PCl⁻ + F dissociation channel of isolated PFCl⁻ / ωB97M-V//ωB97X-D3(BJ) (remark: not checked against measurements) / dissociation energy at 0 K: 4.97 eV
gas-phase dissociation CoO(OH)2⁺ (rearranged) → CoO(OH)⁺ + OH / ωB97M-V//ωB97X-D3(BJ) (remark: not checked against measurements; unsure, as CCSD(T) disagrees; spin-contaminated; a ground state's spin is unsure) / dissociation energy at 0 K: 3.09 eV
unimolecular decomposition of the free AsHCl2 cation to H + AsCl2⁺ / ωB97M-V//ωB97X-D3(BJ) (remark: not checked against measurements) / dissociation energy at 0 K: 1.32 eV
gas-phase dissociation HfCl2(NEtMe)⁻ → HfCl(NEtMe) + Cl⁻ / ωB97M-V//ωB97X-D3(BJ) (remark: not checked against measurements; the spin-orbit correction may lower a closed shell slightly too much) / dissociation energy at 0 K: 2.39 eV
gas-phase dissociation SnH3(vinyl)⁺ (rearranged) → SnH3 + C2H3⁺ / ωB97M-V//ωB97X-D3(BJ) (remark: not checked against measurements) / dissociation energy at 0 K: 3.95 eV
the gas-phase dissociation SiF2I⁻ → SiFI + F⁻ / ωB97M-V//ωB97X-D3(BJ) (remark: not checked against measurements) / dissociation energy at 0 K: 4.18 eV
gas-phase dissociation WCl5(SMe)⁻ → WCl4(SMe) + Cl⁻ / ωB97M-V//ωB97X-D3(BJ) (remark: not checked against measurements; far from the other functionals) / dissociation energy at 0 K: 2.25 eV
unimolecular decomposition of the free TaCl3Br cation to Cl + TaCl2Br⁺ / ωB97M-V//ωB97X-D3(BJ) (remark: not checked against measurements) / dissociation energy at 0 K: 4.70 eV
gas-phase dissociation ZnMe(OEt)⁻ → Zn(OEt) + CH3⁻ / ωB97M-V//ωB97X-D3(BJ) (remark: not checked against measurements; the ion is at best metastable) / dissociation energy at 0 K: 3.03 eV
the gas-phase dissociation ZnHPh⁺ → ZnH + Ph⁺ / ωB97M-V//ωB97X-D3(BJ) (remark: not checked against measurements) / dissociation energy at 0 K: 2.87 eV
the gas-phase dissociation GeCl3(dmae)⁻ (rearranged) → GeCl3⁻ + dmae, dmae: 2-dimethylaminoethoxo / ωB97M-V//ωB97X-D3(BJ) (remark: not checked against measurements) / dissociation energy at 0 K: 1.43 eV
gas-phase dissociation SiMe2(NEtMe)⁻ → SiMe2⁻ + NEtMe / ωB97M-V//ωB97X-D3(BJ) (remark: not checked against measurements) / dissociation energy at 0 K: 3.34 eV
gas-phase dissociation Si(allyl)Cl3⁺ → SiCl3 + allyl⁺ / ωB97M-V//ωB97X-D3(BJ) (remark: not checked against measurements) / dissociation energy at 0 K: 2.20 eV
Cl⁻ + SnCl(OH2) dissociation channel of the weakly bound gas-phase adduct SnCl2(OH2)⁻ / ωB97M-V//ωB97X-D3(BJ) (remark: not checked against measurements) / dissociation energy at 0 K: 1.96 eV
gas-phase dissociation InH2Ph⁻ → InHPh⁻ + H / ωB97M-V//ωB97X-D3(BJ) (remark: not checked against measurements) / dissociation energy at 0 K: 2.12 eV
the gas-phase dissociation MoBr2(CO)4⁺ → MoBr(CO)4 + Br⁺ / ωB97M-V//ωB97X-D3(BJ) (remark: not checked against measurements) / dissociation energy at 0 K: 6.38 eV
dissociation of gaseous C2F5CH2OH⁺ into CF3CF2CH2O and H⁺, parent molecule: 2,2,3,3,3-pentafluoro-1-propanol / ωB97M-V//ωB97X-D3(BJ) (remark: not checked against measurements) / dissociation energy at 0 K: 7.10 eV
gas-phase dissociation ZrF4(OMe2)⁺ (in loosely held pieces) → ZrF3(OMe2) + F⁺ / ωB97M-V//ωB97X-D3(BJ) (remark: not checked against measurements) / dissociation energy at 0 K: 13.88 eV
gas-phase dissociation InMe(SH)⁻ → InMe + SH⁻ / ωB97M-V//ωB97X-D3(BJ) (remark: not checked against measurements) / dissociation energy at 0 K: 1.47 eV
gas-phase dissociation SnCl3(NEtMe)⁻ → SnCl3⁻ + NEtMe / ωB97M-V//ωB97X-D3(BJ) (remark: not checked against measurements) / dissociation energy at 0 K: 0.35 eV
the gas-phase dissociation GeHEt2⁻ → GeHEt + C2H5⁻ / ωB97M-V//ωB97X-D3(BJ) (remark: not checked against measurements) / dissociation energy at 0 K: 3.49 eV
gas-phase dissociation AlH(AsH3)⁻ (rearranged) → AlH⁻ + AsH3 / ωB97M-V//ωB97X-D3(BJ) (remark: not checked against measurements) / dissociation energy at 0 K: 2.10 eV
gas-phase dissociation BH(NEtMe)⁺ → B(NEtMe) + H⁺ / ωB97M-V//ωB97X-D3(BJ) (remark: not checked against measurements) / dissociation energy at 0 K: 10.23 eV
gas-phase dissociation InCl2(OtBu)⁺ → InCl2⁺ + OtBu / ωB97M-V//ωB97X-D3(BJ) (remark: not checked against measurements; the ion is at best metastable) / dissociation energy at 0 K: 1.97 eV
the gas-phase dissociation SiCl3(OAc)⁻ → SiCl3 + OAc⁻ / ωB97M-V//ωB97X-D3(BJ) (remark: not checked against measurements) / dissociation energy at 0 K: 2.38 eV
gas-phase dissociation In(hfac)⁻ → In + hfac⁻, hfac: hexafluoroacetylacetonato / ωB97M-V//ωB97X-D3(BJ) (remark: not checked against measurements) / dissociation energy at 0 K: 1.80 eV
dissociation of gaseous GeHF3⁺ into GeHF2 and F⁺ / ωB97M-V//ωB97X-D3(BJ) (remark: not checked against measurements) / dissociation energy at 0 K: 9.60 eV
the gas-phase dissociation (SiH3)2O⁺ → SiH2(OSiH3)⁺ + H / ωB97M-V//ωB97X-D3(BJ) (remark: not checked against measurements) / dissociation energy at 0 K: 0.30 eV
gas-phase dissociation SnCpCl3⁺ → SnCpCl2⁺ + Cl / ωB97M-V//ωB97X-D3(BJ) (remark: not checked against measurements) / dissociation energy at 0 K: 2.52 eV
the gas-phase dissociation MoCp2F2⁺ → MoCp2F⁺ + F / ωB97M-V//ωB97X-D3(BJ) (remark: not checked against measurements) / dissociation energy at 0 K: 3.60 eV
dissociation of SnF2(NH2)2⁺ into SnF2(NH2)⁺ and NH2 in the gas phase / ωB97M-V//ωB97X-D3(BJ) (remark: not checked against measurements; a structure keeps a stray imaginary mode) / dissociation energy at 0 K: 2.18 eV
the gas-phase dissociation RuCpEt(CO)⁺ → RuEt(CO)⁺ (rearranged) + Cp / ωB97M-V//ωB97X-D3(BJ) (remark: not checked against measurements; a ground state's spin is unsure) / dissociation energy at 0 K: 4.00 eV